{"formula": "VFeCoAl", "sg": "F-43m", "case": "(110) surface, 4.0 Å thick layer", "xc": "DFT (LDA)", "γ_surf [J/m²]": 2.64}
{"formula": "Na3ClI2", "sg": "P-3m1", "case": "(11-20) surface, 4.4 Å thick layer", "xc": "DFT-PBE", "γ_surf [J/m²]": 0.15}
{"formula": "HfMoCN", "sg": "P3m1", "case": "(11-20) surface, 6.0 Å thick layer", "xc": "DFT-r2SCAN", "remark": "doubtful: it includes the strain energy of another functional's geometry", "γ_surf [J/m²]": 2.72}
{"formula": "monoclinic hafnium dioxide", "case": "(010) surface, 7.8 Å thick layer", "xc": "DFT-PBE", "remark": "doubtful: it includes the strain energy of another functional's geometry", "γ_surf [J/m²]": 2.52}
{"formula": "HfNbCN", "sg": "P4/mmm", "case": "(110) surface, 11.2 Å thick layer", "xc": "LDA (VWN)", "remark": "doubtful: it includes the strain energy of another functional's geometry", "γ_surf [J/m²]": 1.93}
{"formula": "molybdenum (Mo)", "sg": "Im-3m", "case": "(110) surface, 15.6 Å thick layer", "xc": "DFT-r2SCAN", "γ_surf [J/m²]": 3.10, "measured": "Mo (Im-3m): mean surface energy = 1.96 J/m² (solid-vapor, at the melting point)"}
{"formula": "Zr3Ga2", "sg": "P4/mbm", "case": "(100) surface, 11.0 Å thick layer", "xc": "DFT-PBE", "γ_surf [J/m²]": 1.98}
{"formula": "fcc nickel", "case": "(111) surface, 7.9 Å thick layer", "xc": "DFT-PBEsol", "remark": "doubtful: it includes the strain energy of another functional's geometry", "γ_surf [J/m²]": 2.29, "measured": "Ni (Fm-3m): mean surface energy = 1.86 J/m² (in ultra high vacuum or helium)"}
{"formula": "TiClF", "sg": "P6_3/mmc", "case": "(11-20) surface, 4.0 Å thick layer", "xc": "DFT (LDA)", "γ_surf [J/m²]": 0.38}
{"formula": "ordered W0.5Mo0.5Si2", "sg": "Cmmm", "case": "(100) surface, 9.1 Å thick layer", "xc": "DFT-PBEsol", "remark": "doubtful: it includes the strain energy of another functional's geometry", "γ_surf [J/m²]": 2.50}
{"formula": "ordered In0.5Al0.5P", "sg": "Pmn2_1", "case": "(100) surface, 4.0 Å thick layer", "xc": "DFT-r2SCAN", "γ_surf [J/m²]": 0.65}
{"formula": "Ga2AlPAs2", "sg": "P3m1", "case": "(11-20) surface, 10.0 Å film", "xc": "DFT-PBEsol", "γ_surf [J/m²]": 0.77}
{"formula": "ScCo2Si2", "sg": "I4/mmm", "case": "(100) surface, 7.5 Å thick layer", "xc": "DFT-PBE", "remark": "doubtful: it includes the strain energy of another functional's geometry", "γ_surf [J/m²]": 2.27}
{"formula": "FeB-type hafnium monosilicide", "case": "(100) surface, 6.8 Å thick layer", "xc": "SevenNet-0 (machine-learned potential)", "γ_surf [J/m²]": 2.33}
{"formula": "CuAu-type NaBi", "case": "(110) surface, 14.4 Å thick layer", "xc": "DFT-r2SCAN", "remark": "doubtful", "γ_surf [J/m²]": 0.29}
{"formula": "4H-zinc(II) sulfide", "case": "(11-20) surface, 9.6 Å thick layer", "xc": "DFT-PBE", "γ_surf [J/m²]": 0.39}
{"formula": "ordered Mg0.8Zn0.2O", "sg": "Immm", "case": "(001) surface, 7.5 Å thick layer", "xc": "RPBE", "remark": "doubtful: it includes the strain energy of another functional's geometry", "γ_surf [J/m²]": 2.20}
{"formula": "D019 WCo3", "case": "(0001) surface, 6.1 Å thick layer", "xc": "AM05", "remark": "doubtful: it includes the strain energy of another functional's geometry", "γ_surf [J/m²]": 3.43}
{"formula": "ordered AlAs0.5Sb0.5", "sg": "R3m", "case": "(11-20) surface, 14.6 Å thick layer", "xc": "revTPSS", "remark": "doubtful: it includes the strain energy of another functional's geometry", "γ_surf [J/m²]": 0.57}
{"formula": "triiron aluminide (Fe3Al)", "sg": "Fm-3m", "case": "(110) surface, 8.0 Å thick layer", "xc": "DFT-PBEsol", "γ_surf [J/m²]": 2.48}
{"formula": "lithium gallium disulfide (LiGaS2)", "sg": "P-3m1", "case": "(10-10) surface, 18.3 Å thick layer", "xc": "PBE+D3(BJ)", "remark": "doubtful: it includes the strain energy of another functional's geometry", "γ_surf [J/m²]": 0.82}
{"formula": "ordered Sr0.25Ca0.75O", "sg": "C2/m", "case": "(010) surface, 5.2 Å thick layer", "xc": "rigid-ion Morse (force field)", "γ_surf [J/m²]": 1.34}
{"formula": "orthorhombic platinum monosilicide", "case": "(001) surface, 6.0 Å thick layer", "xc": "DFT-PBE", "γ_surf [J/m²]": 1.41}
{"formula": "B20 RuGe", "sg": "P213", "case": "(001) surface, 9.7 Å film", "xc": "DFT-PBE", "remark": "doubtful: it includes the strain energy of another functional's geometry", "γ_surf [J/m²]": 1.56}
{"formula": "D03 Cu3Al", "case": "(110) surface, 8.3 Å thick layer", "xc": "DFT-r2SCAN", "remark": "doubtful: it includes the strain energy of another functional's geometry", "γ_surf [J/m²]": 1.59}
{"formula": "NiCu5", "sg": "Cmmm", "case": "(010) surface, 21.2 Å thick layer", "xc": "DFT-PBEsol", "γ_surf [J/m²]": 1.83}
{"formula": "RuIr", "sg": "C2/m", "case": "(100) surface, 8.8 Å film", "xc": "revPBE", "remark": "doubtful: it includes the strain energy of another functional's geometry", "γ_surf [J/m²]": 2.32}
{"formula": "ordered Cs0.5K0.5Br", "sg": "R-3m", "case": "(11-20) surface, 5.0 Å thick layer", "xc": "DFT-PBE", "γ_surf [J/m²]": 0.15}
{"formula": "TiNbC2", "sg": "R-3m", "case": "(10-10) surface, 3.6 Å film", "xc": "DFT (LDA)", "remark": "doubtful: it includes the strain energy of another functional's geometry", "γ_surf [J/m²]": 3.43}
{"formula": "GaAlNAs", "sg": "R3m", "case": "(11-20) surface, 7.0 Å thick layer", "xc": "DFT (LDA)", "remark": "doubtful: it includes the strain energy of another functional's geometry", "γ_surf [J/m²]": 0.34}
{"formula": "SrAu2As2", "sg": "P4/nmm", "case": "(100) surface, 4.5 Å thick layer", "xc": "revPBE+D3(BJ)", "remark": "doubtful: it includes the strain energy of another functional's geometry", "γ_surf [J/m²]": 1.01}
{"formula": "MgZn2O3", "sg": "P3m1", "case": "(11-20) surface, 6.4 Å thick layer", "xc": "DFT-PBE", "remark": "doubtful: it includes the strain energy of another functional's geometry", "γ_surf [J/m²]": 1.14}